First-principles data

| compound | space group | method | computed band-gap energy [eV] |
|---|---|---|---|
| Cs3Rb2AuBi2 | R-3m | HSE06 | 1.10 |